{"compound": "tetragonal IrPtCo3Al5", "space_group": "P4mm, no. 99", "method": "MACE-MPA-0 (machine-learned potential)", "remark": "without LO-TO splitting", "maximum zone-center phonon frequency (no LO-TO splitting) [1/cm]": 369}
{"compound": "cubic AmO2 (americium dioxide)", "space_group": "Fm-3m, no. 225", "system": "biaxially strained by +2.25% in the (001) plane", "method": "LDA+U", "remark": "doubtful; without LO-TO splitting", "maximum zone-center phonon frequency (no LO-TO splitting) [1/cm]": 469}
{"compound": "cubic BaCuZn3", "space_group": "Pm-3m, no. 221", "method": "PBEsol", "remark": "without LO-TO splitting", "maximum zone-center phonon frequency (no LO-TO splitting) [1/cm]": 269}
{"compound": "trigonal SrGaSiH", "space_group": "P3m1, no. 156", "system": "biaxially strained by +1.2% in the (10-10) plane", "method": "PET-MAD-S 1.6+D3(BJ) (machine-learned potential)", "remark": "without LO-TO splitting", "maximum zone-center phonon frequency (no LO-TO splitting) [1/cm]": 1102}
{"compound": "tetragonal MnRuNi2Al4", "space_group": "P4/mmm, no. 123", "method": "MACE-MPA-0 (machine-learned potential)", "remark": "without LO-TO splitting", "maximum zone-center phonon frequency (no LO-TO splitting) [1/cm]": 323}
{"compound": "InAlB2P4", "space_group": "I-42m", "method": "MACE-MPA-0 (machine-learned potential)", "remark": "without LO-TO splitting", "maximum zone-center phonon frequency (no LO-TO splitting) [1/cm]": 454}
{"compound": "orthorhombic NiAl3 (nickel trialuminide)", "space_group": "Pmmm, no. 47", "method": "PBEsol", "remark": "without LO-TO splitting", "maximum zone-center phonon frequency (no LO-TO splitting) [1/cm]": 377}
{"compound": "cubic perovskite lithium barium hydride", "method": "PBEsol", "remark": "without LO-TO splitting", "maximum zone-center phonon frequency (no LO-TO splitting) [1/cm]": 916}
{"compound": "hexagonal MgZrPd2", "space_group": "P63/mmc, no. 194", "method": "PET-MAD-S 1.6 (machine-learned potential)", "remark": "without LO-TO splitting", "maximum zone-center phonon frequency (no LO-TO splitting) [1/cm]": 303}
{"compound": "CoNi2Ga", "space_group": "P4/mmm", "method": "r2SCAN", "remark": "without LO-TO splitting", "maximum zone-center phonon frequency (no LO-TO splitting) [1/cm]": 281}
{"compound": "CaAs4", "space_group": "P21/c", "method": "PET-OMAD-S+D3(BJ) (machine-learned potential)", "remark": "without LO-TO splitting", "maximum zone-center phonon frequency (no LO-TO splitting) [1/cm]": 273}
{"compound": "MgSnPBi", "space_group": "I212121", "method": "PET-OMat-S (machine-learned potential)", "remark": "without LO-TO splitting", "maximum zone-center phonon frequency (no LO-TO splitting) [1/cm]": 323}
{"compound": "monoclinic Ca2Au2Ga3Al", "space_group": "Cm, no. 8", "method": "SevenNet-0 (machine-learned potential)", "remark": "without LO-TO splitting", "maximum zone-center phonon frequency (no LO-TO splitting) [1/cm]": 249}
{"compound": "cubic CrSn12", "space_group": "Im-3, no. 204", "method": "r2SCAN", "remark": "without LO-TO splitting", "maximum zone-center phonon frequency (no LO-TO splitting) [1/cm]": 107}
{"compound": "orthorhombic MoCo3NiSi7", "space_group": "Pmm2, no. 25", "method": "PET-OMat-S (machine-learned potential)", "remark": "without LO-TO splitting", "maximum zone-center phonon frequency (no LO-TO splitting) [1/cm]": 389}
{"compound": "rhombohedral BaSr2CaSn2Ti2O12", "space_group": "R3m, no. 160", "method": "MACE-MPA-0 (machine-learned potential)", "remark": "without LO-TO splitting", "maximum zone-center phonon frequency (no LO-TO splitting) [1/cm]": 792}
{"compound": "tetragonal Rb2TiClBr5", "space_group": "I4mm, no. 107", "method": "PET-OMAD-S (machine-learned potential)", "remark": "without LO-TO splitting", "maximum zone-center phonon frequency (no LO-TO splitting) [1/cm]": 319}
{"compound": "La6Sn3S2", "space_group": "I4/mmm", "method": "MACE-MPA-0 (machine-learned potential)", "remark": "without LO-TO splitting", "maximum zone-center phonon frequency (no LO-TO splitting) [1/cm]": 287}
{"compound": "BaRhO6I", "space_group": "P312", "method": "PBEsol", "remark": "without LO-TO splitting", "maximum zone-center phonon frequency (no LO-TO splitting) [1/cm]": 643}
{"compound": "Ag3TlGa2Se6", "space_group": "I-4", "method": "PET-MAD-S 1.6 (machine-learned potential)", "remark": "without LO-TO splitting", "maximum zone-center phonon frequency (no LO-TO splitting) [1/cm]": 245}
{"compound": "Li6AsBi", "space_group": "P-6m2", "method": "WC", "remark": "without LO-TO splitting", "maximum zone-center phonon frequency (no LO-TO splitting) [1/cm]": 462}
{"compound": "monoclinic Ge2Bi2S5", "space_group": "Cm, no. 8", "method": "MACE-MPA-0 (machine-learned potential)", "remark": "without LO-TO splitting", "maximum zone-center phonon frequency (no LO-TO splitting) [1/cm]": 245}
{"compound": "rhombohedral W2CoNiSi2", "space_group": "R-3m, no. 166", "method": "PET-OMat-S (machine-learned potential)", "remark": "without LO-TO splitting", "maximum zone-center phonon frequency (no LO-TO splitting) [1/cm]": 286}
{"compound": "rhombohedral ordered Mg0.25Hg0.75S", "space_group": "R3m, no. 160", "method": "PET-MAD-S 1.6 (machine-learned potential)", "remark": "without LO-TO splitting", "maximum zone-center phonon frequency (no LO-TO splitting) [1/cm]": 354}